DFT results

PaRh2Pt (No. 123) was studied in r²SCAN, where its nearest neighbours (Pa–Rh) equals 2.85 Å and its nearest neighbours (Rh–Pt) equals 2.85 Å.
Within r²SCAN, Sr2(CN2)Br2 (No. 12) is found to have a mean Bader basin volume (Sr) of 18.9 Å³, a mean Bader basin volume (C) of 6.7 Å³, a mean Bader basin volume (N) of 19.1 Å³ and a mean Bader basin volume (Br) of 38.7 Å³.
Within r²SCAN, Cs2Rb2P2O7 (No. 12) is found to have a field gradient Vzz (Cs) of -4.01 ×10²¹ V/m², a field gradient's asymmetry (Cs) of 0.11, a quadrupole coupling size (Cs) of 0.332 MHz, a highest NQR line (Cs) of 0.071 MHz, a field gradient Vzz (P) of 8.06 ×10²¹ V/m² and a field gradient's asymmetry (P) of 0.11.
Within r²SCAN, V2Mo3Ru (No. 141) is found to have a unscreened plasma energy of free electrons of 5.10 eV, a least unscreened plasma energy over polarisations of 5.00 eV, a lowest plasmon of 10.89 eV, a sunlight absorbed by an opaque piece of 34 %, a daylight through a 10 nm film of 12 % and a width of hyperbolic range of 0.00 eV.
Within r²SCAN, Bi3O2(PO4)2 (No. 2) is found to have an elastic constant (C11) of 114 GPa, an elastic constant (C12) of 44.0 GPa, an elastic constant (C13) of 41.4 GPa, an elastic constant (C22) of 99.8 GPa, an elastic constant (C23) of 47.3 GPa and an elastic constant (C33) of 174 GPa.
Within r²SCAN+rVV10, CsAuNpS3 (No. 63) is found to have an energy above hull of 0.0 meV/atom, a cohesive energy of 4.54 eV/atom, a density of 6.84 g/cm³ and a formation energy with spin-orbit coupling of -1.404 eV/atom.
Within r²SCAN, La5RhSi2 (No. 62) is found to have an electrons per atom (filled shells, Si 3p) of 3.0 and a band centre from the Fermi level (filled shells, Si 3p) of -1.55 eV.
ThCr2Si2-type LaPd2As2 was studied in r²SCAN, where its interband ε2 (0.5 eV) equals 27, its interband ε2 (0.75 eV) equals 29, its interband ε2 (1 eV) equals 30, its interband ε2 (1.25 eV) equals 23, its interband ε2 (1.5 eV) equals 19 and its interband ε2 (2 eV) equals 12.
Fe2AlO2(BO3) (No. 55) was studied in r²SCAN+U, where its electrons per atom (filled shells, O 2p) equals 5.1 and its band centre from the valence band top (filled shells, O 2p) equals -5.32 eV.
LiAcSbH (No. 156) was studied in r²SCAN, where its theoretical least direct gap with spin-orbit coupling equals 1.71 eV.
Within r²SCAN, CoNi14As (No. 38) is found to have a magnetisation of 0.74 T and a spin polarisation at Fermi level of -67 %.
Y5NpN6 (No. 12) was studied in r²SCAN, where its formation energy equals -1.90 eV per atom.